First-principles data

At the HSE06 level, Ni$_{8}$AgCu$_{3}$Sn$_{4}$ (space group #123) shows a near-Fermi-level density of states (DOS, window half-width ≈ 0.4 eV) of 0.364 states/eV per atom.

According to PBEsol, CuIrRu8Ni6 (space group C2/m) has a near-Fermi-level density of states (DOS, window half-width ≈ 0.4 eV) of 1.323 states/eV per atom, a Voigt–Reuss–Hill shear modulus of 140.0 GPa, a Hill-averaged Young's modulus of 361.0 GPa, a largest normal-mode wavenumber at the simulation cell's Brillouin-zone center of 265.6 cm^-1, an excess enthalpy over a mechanical mixture of P2/m CuRu$_{4}$Ni$_{3}$ and P2/m IrRu$_{4}$Ni$_{3}$ of 4.110 meV/atom and a Poisson's ratio ν$_{H}$ in the Hill approximation of 0.289.

According to PBEsol, Al substituting for Zn (6-fold site) in Zn2VO4 (space group Imma) (1 in 8) has a near-Fermi-level density of states (DOS, window half-width ≈ 0.4 eV) of 0.366 states/eV per atom, a DOS spin polarization near E$_{F}$ of 90.31 %, a total spin magnetic moment of the cell of 4.998 Bohr magnetons and a maximum atom-resolved spin moment of 1.004 Bohr magnetons.

According to rVV10, a V$_{Sn}^{0}$ center in Ta$_{3}$Sn (space group #123) (32-atom supercell) has a near-Fermi-level density of states (DOS, window half-width ≈ 0.4 eV) of 0.736 states/eV per atom.

At the r2SCAN+SOC level, a Pb$_{Sn}$ center (11-fold site) in Pd$_{2}$Sn (space group #189) (dopant: Pb, 11.1%) (remark: doubtful) shows a near-Fermi-level density of states (DOS, window half-width ≈ 0.4 eV) of 0.288 states/eV per atom.

According to HSE06, a V$_{In}^{0}$ center (next to 6 As) in ordered InP$_{0.25}$As$_{0.75}$ (space group #166) (32-atom supercell) has a near-Fermi-level density of states (DOS, window half-width ≈ 0.4 eV) of 0.451 states/eV per atom.

At the SOGGA level, Hf3Zr4VN8 (space group R-3m) shows a near-Fermi-level density of states (DOS, window half-width ≈ 0.4 eV) of 0.331 states/eV per atom, a DOS spin polarization near E$_{F}$ of 2.29 % and a maximum atom-resolved spin moment of 1.444 Bohr magnetons.

According to PBEsol, an In$_{Zr}^{0}$ center (8-fold site) in Zr$_{5}$In$_{3}$ (space group #193) (32-atom supercell) has a near-Fermi-level density of states (DOS, window half-width ≈ 0.4 eV) of 0.990 states/eV per atom.

At the HSEsol level, a Ti$_{Nb}^{0}$ center in Ti$_{4}$NbCN$_{4}$ (space group #139) (50-atom supercell) shows a near-Fermi-level density of states (DOS, window half-width ≈ 0.4 eV) of 0.333 states/eV per atom.

At the PBEsol level, a V$_{Ba}^{0}$ center in BaAuGa (space group #198) (24-atom supercell) shows a near-Fermi-level density of states (DOS, window half-width ≈ 0.4 eV) of 0.506 states/eV per atom.

According to r2SCAN, Sb substituting for Mo in BaMoO3 (space group P63/mmc) (1 in 8) has a near-Fermi-level density of states (DOS, window half-width ≈ 0.4 eV) of 0.406 states/eV per atom.

According to PBEsol, Ge$_{6}$SiC (space group #1) has a near-Fermi-level density of states (DOS, window half-width ≈ 0.4 eV) of 0.120 states/eV per atom.

According to LAK, Ca$_{2}$Y$_{4}$HfTiP$_{8}$ (space group #12) has a near-Fermi-level density of states (DOS, window half-width ≈ 0.4 eV) of 0.136 states/eV per atom.

At the r2SCAN-L level, Cu$_{4}$Si (space group #87) shows a near-Fermi-level density of states (DOS, window half-width ≈ 0.4 eV) of 0.260 states/eV per atom.

According to r2SCAN, Pt substituting for Pd (site 2 of 3) in Pd3Cu3In2 (space group Pmmm) (1 in 12) has a near-Fermi-level density of states (DOS, window half-width ≈ 0.4 eV) of 0.306 states/eV per atom.

According to PBEsol, an As$_{N}$ center (site 2 of 2) in Hf$_{8}$Al$_{2}$C$_{3}$N$_{3}$ (space group #164) (sublattice concentration 1/9) has a near-Fermi-level density of states (DOS, window half-width ≈ 0.4 eV) of 0.272 states/eV per atom.

According to r2SCAN, a V$_{Ti}^{0}$ center in Ti$_{2}$Ir$_{2}$Sn (space group #127) (30-atom supercell) has a near-Fermi-level density of states (DOS, window half-width ≈ 0.4 eV) of 0.526 states/eV per atom.

At the vdW-DF-cx level, a neutral W-on-Ta antisite (next to 12 Co, 3 Ta and 1 W) in Ta2NbWCo8 (space group P3m1) (36-atom cell) shows a near-Fermi-level density of states (DOS, window half-width ≈ 0.4 eV) of 1.534 states/eV per atom, a DOS spin polarization near E$_{F}$ of -10.28 %, a total spin magnetic moment of the cell of 14.26 Bohr magnetons and a maximum atom-resolved spin moment of 0.963 Bohr magnetons.

At the r2SCAN level, a Hg$_{Al}$ center (site 1 of 2) in Nb$_{12}$MoAl$_{3}$ (space group #47) (sublattice concentration 1/6) shows a near-Fermi-level density of states (DOS, window half-width ≈ 0.4 eV) of 0.923 states/eV per atom.

At the LDA level, a P$_{Se}$ center (3-fold site) in Co$_{4}$InSe$_{8}$ (space group #119) (sublattice concentration 1/16) shows a near-Fermi-level density of states (DOS, window half-width ≈ 0.4 eV) of 0.662 states/eV per atom.

At the r2SCAN-L level, a neutral Hf vacancy (3-fold site) in Hf4C3S (space group R-3m) (32-atom cell) shows a near-Fermi-level density of states (DOS, window half-width ≈ 0.4 eV) of 0.140 states/eV per atom.

At the r2SCAN+SOC level, an As$_{P}$ center in BaV$_{2}$P$_{2}$ (space group #139) (sublattice concentration 1/10) shows a near-Fermi-level density of states (DOS, window half-width ≈ 0.4 eV) of 0.644 states/eV per atom.

At the r2SCAN level, a Mn$_{Mo}$ center (site 1 of 2) in Mo$_{2}$GaC (space group #160) (dopant: Mn, 12.5%) shows a near-Fermi-level density of states (DOS, window half-width ≈ 0.4 eV) of 0.461 states/eV per atom, a DOS spin polarization near E$_{F}$ of -5.66 %, a total spin magnetic moment of the cell of 2.911 Bohr magnetons and a maximum atom-resolved spin moment of 3.049 Bohr magnetons.

According to optB86b-vdW, a Cu$_{Ru}^{0}$ center in RuCuAl$_{4}$ (space group #123) (24-atom supercell) has a near-Fermi-level density of states (DOS, window half-width ≈ 0.4 eV) of 0.429 states/eV per atom.

According to HISS, Sc5Pd4Si6 (space group C2/m) has a near-Fermi-level density of states (DOS, window half-width ≈ 0.4 eV) of 0.200 states/eV per atom.

At the r2SCAN level, Zr2Nb2CN (space group P4mm) shows a near-Fermi-level density of states (DOS, window half-width ≈ 0.4 eV) of 0.640 states/eV per atom.

According to optB88-vdW, a Cd$_{Sn}$ center in Ni$_{2}$SnAs (space group #59) (sublattice concentration 1/8) has a near-Fermi-level density of states (DOS, window half-width ≈ 0.4 eV) of 0.536 states/eV per atom.

According to HSE06, a V$_{Ti}^{0}$ center in TiPdZn$_{2}$ (space group #216) (32-atom supercell) has a near-Fermi-level density of states (DOS, window half-width ≈ 0.4 eV) of 0.420 states/eV per atom.

According to HSE06, a Co$_{Cu}$ center in eta-Ti$_{4}$Cu$_{2}$O (sublattice concentration 1/8) has a near-Fermi-level density of states (DOS, window half-width ≈ 0.4 eV) of 0.326 states/eV per atom, a DOS spin polarization near E$_{F}$ of -11.05 %, a total spin magnetic moment of the cell of 10.59 Bohr magnetons and a maximum atom-resolved spin moment of 1.735 Bohr magnetons.

At the HSE06 level, a V$_{Ni}^{0}$ center in MgNi$_{4}$P$_{2}$ (space group #136) (28-atom supercell) shows a near-Fermi-level density of states (DOS, window half-width ≈ 0.4 eV) of 0.374 states/eV per atom.

According to HSE06, a P$_{Se}$ center (next to 6 Sn) in Ag$_{4}$Sn$_{2}$Se$_{5}$ (space group #2) (sublattice concentration 1/15) has a near-Fermi-level density of states (DOS, window half-width ≈ 0.4 eV) of 0.405 states/eV per atom.

According to PBEsol, a P$_{Te}$ center (next to 5 Pb and 1 Sn) in Pb$_{3}$Sn$_{2}$HgTe$_{6}$ (space group #6) (sublattice concentration 1/12) has a near-Fermi-level density of states (DOS, window half-width ≈ 0.4 eV) of 0.348 states/eV per atom.